Simulation summary

Pt3IrGeSi3 in Pm, no. 6
functional: SevenNet-0 (machine-learned potential)
formation energy: -0.64 eV per atom

Sn2CSi5 in Cmm2, no. 35
functional: GGA-PBE
formation energy: 0.38 eV per atom

GaInSc2O6 in R3, no. 146
functional: LDA
remark: doubtful: it includes the strain energy of another functional's geometry
formation energy: -2.93 eV per atom

dimolybdenum carbide in Fd-3m, no. 227
functional: GGA-PBE
remark: doubtful: it includes the strain energy of another functional's geometry
formation energy: -0.08 eV per atom
measured: Mo2C (phase not stated): formation enthalpy = -11 kcal/mol, or -0.159 eV/atom (298 K, combustion calorimetry)